Task: estimate the r²SCAN result for a complex of Ga-site Li and Ga-site Si in wurtzite GaN (charge 0, Cs symmetry, atom: the defect's Si, with 4 N as neighbours).
Answer: on-site force constant along the stiffest axis (all other atoms fixed) 34.3 eV/Å², on-site force constant along the intermediate principal axis (all other atoms fixed) 28.7 eV/Å² and lowest eigenvalue of the single-atom Hessian (all other atoms frozen) 27.5 eV/Å²

Task: estimate the r²SCAN result for N on O's site next to Y on Zr's site in monoclinic ZrO2 in P21/c (charge +4, at a 3-fold site of O, C1 symmetry, atom: the defect's N, with 2 O, 2 Zr and 1 Y as neighbours) (remark: the structure may be metastable in r2SCAN).
Answer: on-site force constant along the stiffest axis (all other atoms fixed) 57.6 eV/Å², on-site force constant along the intermediate principal axis (all other atoms fixed) 50.5 eV/Å² and lowest eigenvalue of the single-atom Hessian (all other atoms frozen) 10.3 eV/Å²